DFT results

strontium indium oxide (SrIn₂O₄) (Ama2, no. 40), +1.5% biaxial strain in the (001) plane, other dimensions held
functional: PET-OMAD-S+D3(BJ) (machine-learned potential)
strain energy: 3.128 meV atom⁻¹
⟨σ_∥⟩ (tension positive): 1.905 GPa

AgAlCuNi (Pmmm, no. 47), +2% biaxial strain in the (001) plane
functional: mBEEF
remark: doubtful
strain energy: 6.470 meV atom⁻¹

Ti3Co2PtSi3 (Cm), +3% uniaxial strain along [001]
functional: CHGNet 0.3.0 (machine-learned potential)
strain energy: 3.524 meV atom⁻¹
uniaxial tensile stress (negative in compression): 2.540 GPa

IrSbP (P21/c), -0.8% biaxial strain in the (001) plane
functional: DFT (PBEsol)
strain energy: 2.881 meV atom⁻¹
⟨σ_∥⟩ (tension positive): -3.128 GPa

LaTiNO2 (I212121), +1% biaxial strain in the (001) plane
functional: DFT (PBEsol)
strain energy: 2.809 meV atom⁻¹
⟨σ_∥⟩ (tension positive): 3.911 GPa

In₂MgN₄Si (I4̄2m, no. 121), +2.4% biaxial strain in the (001) plane, other dimensions held
functional: MACE-MPA-0+D3(BJ) (machine-learned potential)
strain energy: 13.13 meV atom⁻¹
⟨σ_∥⟩ (tension positive): 6.466 GPa

ordered Sn₀.₂₅Si₀.₇₅O₂ (Immm, no. 71), -2.25% uniaxial strain along [100]
functional: MACE-MPA-0 (machine-learned potential)
strain energy: 7.134 meV atom⁻¹
uniaxial tensile stress (negative in compression): -11.14 GPa

SiP2O7 (P63/m), +2% biaxial strain in the (0001) plane, other dimensions held
functional: revTPSS
strain energy: 3.402 meV atom⁻¹
⟨σ_∥⟩ (tension positive): 2.944 GPa